## Rb3OsS4 (rubidium osmium sulfide) (space group #139)
TASK results
magnetic moment: 0.13 μB per atom

## TaWIr3Co3 intermetallic (space group #38), under 10 GPa
r²SCAN results
magnetic moment: 0.33 μB per atom